DFT results

formula & space group & system & expt. & theory & result \\
\hline
Mg-Au compound Mg$_{5}$Au$_{3}$ & #140 & - & - & PBEsol+D3(BJ) & density of states within about 0.4 eV of the Fermi level 0.263 states/eV per atom \\
delta-platinum dibismuthide (001) surface & - & 10.4 Å film & bulk PtBi2 (phase not stated): band gap 0 eV (a metal, no gap) & DFT-HSE06 & calculated band gap 0.00 eV \\